Calculated properties

amorphous SiO₂ slab bearing 4.1 OH per square nanometer of surface, band of the Ru-C stretch of CH bonded to two C and Ru (the lower in wavenumber of 2 such; one mode per cell) at the reacting site before the step O-H* + O-Ru(EtCp)* → (O)2Ru* + EtCpH (earlier: Ru(EtCp)(dmpd) binds at O-H and loses dmpd as Hdmpd; dmpd = 2,4-dimethylpentadienyl), 1.5 nm² cell
functional: GGA-PBEsol
remark: not checked against measurements; one small patch, and a learned potential made the glass
absolute IR intensity A per cell (E-field perpendicular to the surface): 0.1 km/mol

otherwise H-terminated Si(110), band of the bend of GeH bonded to Ge and two Si (2 modes per cell) at the reacting site before the step CH3* + H* → CH4(g) (at two bonded surface atoms (Ge-CH3 and Ge-H)), 1.3 nm² cell
functional: GGA-PBEsol
remark: not checked against measurements
absolute IR intensity A per cell (E-field perpendicular to the surface): 1.1 km/mol

amorphous InGaZnO₄ slab bearing 6.9 OH per square nanometer of surface, band of the symmetric C-H stretch of CH3 bonded to Sn (2 modes per cell) at the reacting site after the step O-SnMe3* + H2O → O-SnMe2(OH)* + CH4 (earlier: SnMe4 binds at O-H and loses Me as CH4), 1.2 nm² cell
functional: GGA-PBEsol
remark: not checked against measurements; one small patch, and a learned potential made the glass; another conformer than in r2SCAN+rVV10; the product may have lower forms; rough, from few k-points
total in-plane IR intensity per cell (both components added): 94 km/mol

β-Si₃N₄(0001) with 6.0 NH₂/nm² and 6.0 NH/nm², band of the rock of NH2 bonded to Si (mixed with the antisymmetric Si-N stretch of NH bonded to two Si; 3 modes per cell) at the reacting site before the step N-H* + Hf(OMe)4 → N-Hf(OMe)3* + MeOH, 1.5 nm² cell
functional: GGA-PBEsol
remark: not checked against measurements; less sure, as it couples to atoms that were held
absolute IR intensity A per cell (E-field perpendicular to the surface): 4.3 km/mol

amorphous HfO2 with 6.7 OH per nm², band of the symmetric Hf-O stretch of O bonded to two Hf (one mode per cell) at the reacting site after the step O-H* + O-HfCl3* → (O)2HfCl2* + HCl (earlier: HfCl4 binds at O-H and loses Cl as HCl), 1.2 nm² cell
functional: r2SCAN+rVV10
remark: not checked against measurements; one small patch, and a learned potential made the glass; the product may have lower forms
absolute IR intensity A per cell (E-field perpendicular to the surface): 57 km/mol

hydroxylated α-Al₂O₃(0001) surface with 15.3 bridging OH groups per nm², band of the rock of CH3 bonded to Si (the 2nd highest in wavenumber of 3 such; 2 modes per cell) at the reacting site before the step O-SiMe3* + AlMe3 → O-AlMe2* + SiMe4 (earlier: SiMe3(NMe2) binds at O-H and loses NMe2 as HNMe2), 1.4 nm² cell
functional: r2SCAN+rVV10
remark: not checked against measurements
absolute IR intensity A per cell (E-field perpendicular to the surface): 3.0 km/mol

Ru(0001), with a quarter layer of O in hcp hollows (2×2), band of the bend of CH bonded to two C and Pt (mixed with the C-C stretch of CH bonded to two C and Pt; rock of CH3 bonded to C; the 4th highest in wavenumber of 7 such; one mode per cell) at the reacting site after the step Pt(MeCp)Me3 → Pt(MeCp)Me2* + Me*, 1.0 nm² cell
functional: GGA-PBEsol
remark: not checked against measurements; the product may have lower forms
absolute IR intensity A per cell (E-field perpendicular to the surface): 0.3 km/mol

bare Mo(110), band of the up-and-down vibration of H bonded to three Mo (mixed with the in-plane vibration of H bonded to three Mo; 3 modes per cell) at the reacting site after the step SiH2* → SiH* + H* (earlier: SiH4 dissociates at its bond to H, then the fragment gives H to the face), 1.1 nm² cell
functional: rev-vdW-DF2
remark: not checked against measurements; the product may have lower forms
absolute IR intensity A per cell (E-field perpendicular to the surface): 0.2 km/mol